Calculated properties

HfS4Zr in C2/m, monoclinic, free-standing 2D crystal, 1-layer by rVV10 => ionization potential 6.6 eV